Formula & System & Method & Remark & Result \\
\hline
β-phase Si3N4(0001) with surface group densities of 6.0 nm⁻² (NH2) and 6.0 nm⁻² (NH) & reaction N-H* + Fe(iPr-amd)2 → N-Fe(iPr-amd)* + HiPr-amd (first ligand exchange; iPr-amd = N,N'-diisopropylacetamidinato), 1.50 nm² cell & r2SCAN+rVV10 & - & zero-point correction to Ea from the adsorbed state -0.12 eV; change in the transition-state energy on including ZPE, versus separated reactants -0.10 eV; ZPE correction to the adsorption energy of the unreacted adsorbed state 0.02 eV; ΔE_ZPE of the overall reaction, from separated reactants to separated products 0.02 eV \\
OH-terminated amorphous SiO2 (4.1 OH nm⁻²) & etch step (*O)3SiF + HF(g) + MeOH(g) → (*O)2SiF2 + *OH + CH3OH(g) (HF breaking the Si-O back bond, with MeOH as the proton's relay), at the Si that starts bonded to F at 1.58, O at 1.60, O at 1.61 and O at 1.63 Å, whose 1.63 Å bond breaks, 1.45 nm² cell & r2SCAN+rVV10 & one patch of a glass that a learned potential made; one site of one small amorphous model; the reference surface relaxed to a lower form; the surface is metastable, as it has a lower form & ZPE(TS) − ZPE(adsorbed reactant) 0.01 eV; transition-state ZPVE relative to that of the separated reactants 0.13 eV; ΔE_ZPE (coadsorption of both molecules, before reaction) 0.13 eV; ZPE contribution to the overall reaction energy (reactants and products both separated) 0.09 eV \\
Ge(100)-2×1 with the dangling bond of every dimer atom saturated by one H & etch step (*Ge)2Ge(OH)2 + HF(g) → (*Ge)GeF(OH)2 + *GeH (HF breaking the Ge-Ge back bond; once the site has reacted with 1 H2O), 1.28 nm² cell & r2SCAN+rVV10 & - & ZPE(TS) − ZPE(adsorbed reactant) -0.17 eV; transition-state ZPVE relative to that of the separated reactants -0.07 eV; zero-point energy correction to the adsorption energy prior to reaction 0.09 eV; change in zero-point energy from the separated reactants to the product 0.00 eV \\
otherwise bare GaN(10-10) & reaction N2H4(g) + H* → N2H3* + H2(g) (exchange with a surface group; the molecule's H atom bonds to the surface group's H atom, and the rest of the molecule stays on the surface) at a surface Ga atom, 1.32 nm² cell & r2SCAN+rVV10 & - & zero-point correction to Ea from the adsorbed state -0.15 eV; change in the transition-state energy on including ZPE, versus separated reactants -0.07 eV; ΔE_ZPE of the overall reaction, from separated reactants to separated products -0.17 eV \\